Simulation summary

| formula | space group | functional | result |
|---|---|---|---|
| NaLaEuF6 | P3 | r²SCAN shifted to the HSE06 gap | static refractive index n(0) 1.57; ion-clamped dielectric constant 2.47; index of refraction n for 589 nm light 1.60; static electronic birefringence 0.009; birefringence (λ = 589 nm) 0.018; ν_d 17 |
| CrO(PO4) | Cc | r²SCAN+U shifted to the HSE06 gap | static refractive index n(0) 1.87; ion-clamped dielectric constant 3.51; index of refraction n for 589 nm light 1.93; static electronic birefringence 0.072; birefringence (λ = 589 nm) 0.077; ν_d 20 |
| CsNbN2 | Fd-3m | r²SCAN shifted to the HSE06 gap | static refractive index n(0) 2.46; ion-clamped dielectric constant 6.07; index of refraction n for 589 nm light 2.75; photon energy at which the direct absorption coefficient reaches 1 μm⁻¹ 2.59 eV; theoretical absorption onset relative to the band gap 0.02 eV; photon energy at which the direct absorption coefficient reaches 10 μm⁻¹ 2.87 eV |
| Ca2NF (calcium nitride fluoride) | R-3m | r²SCAN shifted to the HSE06 gap | static refractive index n(0) 2.01; ion-clamped dielectric constant 4.03; index of refraction n for 589 nm light 2.10; static electronic birefringence 0.002; birefringence (λ = 589 nm) 0.008; ν_d 13 |
| Zr2ON2 | C2/m | r²SCAN shifted to the HSE06 gap | static refractive index n(0) 2.56; ion-clamped dielectric constant 6.55; index of refraction n for 589 nm light 2.72; static electronic birefringence 0.468; birefringence (λ = 589 nm) 0.630; ν_d 11 |
| C10H10Br2Cu2N2 | P-1 | r²SCAN+rVV10 shifted to the HSE06 gap | static refractive index n(0) 2.02; ion-clamped dielectric constant 4.09; index of refraction n for 589 nm light 2.31; static electronic birefringence 0.432; birefringence (λ = 589 nm) 0.879; photon energy at which the direct absorption coefficient reaches 1 μm⁻¹ 2.14 eV |
| Rb6O(AsO4)Cl | F-43m | r²SCAN+rVV10 shifted to the HSE06 gap | static refractive index n(0) 1.61; ion-clamped dielectric constant 2.59; index of refraction n for 589 nm light 1.65; ν_d 17; photon energy at which the direct absorption coefficient reaches 1 μm⁻¹ 2.97 eV; theoretical absorption onset relative to the band gap 0.10 eV |
| Fr4O5At | I4 | r²SCAN+rVV10 shifted to the HSE06 gap | static refractive index n(0) 1.97; ion-clamped dielectric constant 3.89; index of refraction n for 589 nm light 2.09; static electronic birefringence 0.127; birefringence (λ = 589 nm) 0.424; photon energy at which the direct absorption coefficient reaches 1 μm⁻¹ 1.68 eV |
| LiBC4O8 | Pnma | r²SCAN shifted to the HSE06 gap | static refractive index n(0) 1.58; ion-clamped dielectric constant 2.48; index of refraction n for 589 nm light 1.59; static electronic birefringence 0.155; birefringence (λ = 589 nm) 0.165; ν_d 50 |
| C11H10Cl2N2 | Cc | r²SCAN+rVV10 shifted to the HSE06 gap | static refractive index n(0) 1.84; ion-clamped dielectric constant 3.40; index of refraction n for 589 nm light 1.92; static electronic birefringence 0.147; birefringence (λ = 589 nm) 0.176; ν_d 15 |
| RbGa(SeO3)(SeO4) | R-3m | r²SCAN shifted to the HSE06 gap | static refractive index n(0) 1.71; ion-clamped dielectric constant 2.93; index of refraction n for 589 nm light 1.73; static electronic birefringence 0.064; birefringence (λ = 589 nm) 0.069; ν_d 46 |
| RbScTiBr6 | C2/c | r²SCAN+U+rVV10 shifted to the HSE06 gap | static refractive index n(0) 1.82; ion-clamped dielectric constant 3.30; index of refraction n for 589 nm light 1.93; static electronic birefringence 0.042; birefringence (λ = 589 nm) 0.128; photon energy at which the direct absorption coefficient reaches 1 μm⁻¹ 2.25 eV |